DFT results

Task: estimate the transition-state theory with Eckart tunneling on r2SCAN-D4//ωB97X-D3(BJ) result for the gas-phase formation of NbHF4 and AlH2F from NbF5 and AlH3 via ligand exchange (remark: not checked against measurements; in ωB97M-V at 300 °C it's limited by collisions, so only an upper bound; overstated, as the saddle lies below the reactants).
Answer: log10 of the rate constant in cm³ molecule⁻¹ s⁻¹ (100 °C, high-pressure limit) -9.4, log10 of the rate constant in cm³ molecule⁻¹ s⁻¹ (200 °C, high-pressure limit) -9.3, log10 of the rate constant in cm³ molecule⁻¹ s⁻¹ (300 °C, high-pressure limit) -9.3 and log10 of the rate constant in cm³ molecule⁻¹ s⁻¹ (400 °C, high-pressure limit) -9.2

Q: What does rev-vdW-DF2 give for cyclo-[C(CH2CH3)(SiCl2)CHCHCHCH] on Si-terminated CoSi2(111)?
A: The shortest bond from adsorbate Si to surface Co is 2.33 Å, the shortest bond from adsorbate Si to surface Si is 2.69 Å, the shortest bond from adsorbate C to surface Si is 1.99 Å, the shortest bond from adsorbate C to surface Co is 2.25 Å, the longest C-C bond length within the adsorbate is 1.60 Å and the C-Si bond length within the adsorbate is 1.90 Å.

Task: estimate the r2SCAN+rVV10 result for a short-circuited MoSi2(001)/Hf0.5Zr0.5O2(001)/MoSi2(001) capacitor with a ferroelectric Pca2_1 film and Si-terminated electrodes (8 cation planes thick, ordered alloy, tetragonal MoSi2 strained to fit the film, abrupt single-domain model, polarization counted from cubic fluorite, at the interface that the polarization points away from) (remark: not checked against measurements).
Answer: areal density of contacts from the film's O to the electrode's Si 7.6 per nm², shortest length of contacts from the film's O to the electrode's Si 1.66 Å, mean length of contacts from the film's O to the electrode's Si 1.69 Å, areal density of contacts from the film's O to the electrode's Mo 1.9 per nm², shortest length of contacts from the film's O to the electrode's Mo 2.37 Å and mean length of contacts from the film's O to the electrode's Mo 2.37 Å

Task: estimate the r2SCAN+rVV10//rev-vdW-DF2 result for the reaction hfac* + N2H4* → Hhfac* + NH2NH* on Ir(211) (Hhfac: hexafluoroacetylacetone (enol), hfac: hexafluoroacetylacetonate) (remark: not checked against measurements).
Answer: reaction energy (each species adsorbed separately) -0.22 eV